## CsSbTeO6 (Imma), (001) surface
r2SCAN results
surface energy: 1.2 J/m2

## La₃CuSiSe₇ (P6₃), (0001)-oriented surface
r2SCAN results
remark: may be polar
surface energy: 0.7 J/m2

## Sc₂Ni₁₂P₇ (P-6), (10-10)-oriented surface, spin-restricted
r2SCAN results
surface energy: 1.4 J/m2

## Ag2In2GeS6 (Cc), (110) surface
r2SCAN results
remark: may be polar
surface energy: 0.4 J/m2

## Cr2Mn3Ga (P-3m1), (0001) surface
r2SCAN results
surface energy: 1.7 J/m2

## Ti₅O₈ (P1), (11-1)-oriented surface
r2SCAN results
surface energy: 1.2 J/m2

## Ba₂₄Sr₁₁ScO₃₆ (Pmm2), (110)-oriented surface
r2SCAN results
surface energy: 0.4 J/m2

## Nb₃B₂ (P4/mbm), (201)-oriented surface
PBEsol results
surface energy: 3.1 J/m2

## Na₂Sn₂Se₃ (P2₁/c), (110)-oriented surface
r2SCAN+rVV10 results
surface energy: 0.4 J/m2

## Cu₂AlBSe₄ (I-4), (110)-oriented surface
r2SCAN+rVV10 results
surface energy: 1.0 J/m2

## Mg₄NiRh (I422), (211)-oriented surface, spin-restricted
r2SCAN+rVV10 results
surface energy: 1.4 J/m2

## Pt2Sn3 (P63/mmc), (10-10) surface
r2SCAN+rVV10 results
surface energy: 1.0 J/m2

## Ba₅Sb₃ (P6₃/mcm), (0001)-oriented surface
r2SCAN results
surface energy: 0.4 J/m2

## Nb₃Mo₃AlSn (R3), (2-1-13)-oriented surface
r2SCAN results
surface energy: 2.5 J/m2

## Ba₂LuCuO₄ (P4/mmm), (201)-oriented surface
r2SCAN results
remark: may be polar
surface energy: 0.9 J/m2

## BaLaTe₄ (C2/m), (10-1)-oriented surface
r2SCAN results
surface energy: 0.3 J/m2

## Ca2SiS4 (Pnma), (121) surface
r2SCAN results
surface energy: 0.6 J/m2

## silver(I) molybdate (Fd-3m), (110)-oriented surface
r2SCAN results
surface energy: 0.5 J/m2

## BST50 (I4mm), (103)-oriented surface
r2SCAN results
surface energy: 1.2 J/m2

## Ca₆Pd₅ (Immm), (123)-oriented surface
r2SCAN results
surface energy: 0.8 J/m2

## Ca₈NiPt₇F₄₈ (R-3), (01-12)-oriented surface, spin-restricted
r2SCAN results
surface energy: 0.4 J/m2

## Zr₄Pd₂N (Fd-3m), (100)-oriented surface
r2SCAN results
surface energy: 2.1 J/m2

## Ti₄InN₂ (Cmcm), (130)-oriented surface
r2SCAN results
surface energy: 1.6 J/m2

## W13Mo3 (Amm2), (001) surface
r2SCAN results
surface energy: 3.4 J/m2

## Ca₂ScTaO₆ (P2₁/c), (11-1)-oriented surface
r2SCAN results
surface energy: 1.4 J/m2

## NbNiSi (Pnma), (013)-oriented surface, spin-restricted
r2SCAN+rVV10 results
surface energy: 2.9 J/m2

## FeSi-type TcSi, (201)-oriented surface
r2SCAN results
surface energy: 2.5 J/m2

## Fe₂Pt₅ (C2/c), (010)-oriented surface
r2SCAN results
surface energy: 1.7 J/m2

## La₈Sc₇MoO₂₄ (P-1), (010)-oriented surface
r2SCAN results
remark: may be polar
surface energy: 1.5 J/m2

## Cs2MgCl4 (I4/mmm), (001) surface
r2SCAN results
surface energy: 0.1 J/m2

## NaGaTe₂ (I4/mcm), (110)-oriented surface
r2SCAN results
remark: may be polar
surface energy: 0.6 J/m2

## ordered Hg₀.₂₅Cd₀.₇₅S (P-43m), (211)-oriented surface
r2SCAN+rVV10 results
surface energy: 0.6 J/m2